First-principles data

Calculations on NbFeRuPt (Pmmm, No. 47) with r²SCAN yield an electrons per atom (filled shells, Pt 5d) of 8.9 and a band centre from the Fermi level (filled shells, Pt 5d) of -4.12 eV.
Calculations on K2Os(NO)(NO2)2Cl3 (P21/m) with r²SCAN yield an electrons per atom (filled shells, K 3p) of 6.0, a band centre from the valence band top (filled shells, K 3p) of -11.68 eV, an electrons per atom (filled shells, Os 5d) of 6.0, a band centre from the valence band top (filled shells, Os 5d) of -2.61 eV, an electrons per atom (filled shells, N 2p) of 2.6 and a band centre from the valence band top (filled shells, N 2p) of -7.46 eV.
With r2SCAN+rVV10, we obtain for Ag2HgSnTeSe3 (Cm, No. 8) an electrons per atom (filled shells, Ag 4d) of 9.8, a band centre from the Fermi level (filled shells, Ag 4d) of -3.74 eV, an electrons per atom (filled shells, Hg 5d) of 10, a band centre from the Fermi level (filled shells, Hg 5d) of -7.07 eV, an electrons per atom (filled shells, Sn 5s) of 1.3 and a band centre from the Fermi level (filled shells, Sn 5s) of -8.47 eV.
Calculations on C6H2N10O10 (P21/c) with r2SCAN+rVV10 yield an electrons per atom (filled shells, N 2p) of 2.7 and a band centre from the valence band top (filled shells, N 2p) of -5.14 eV.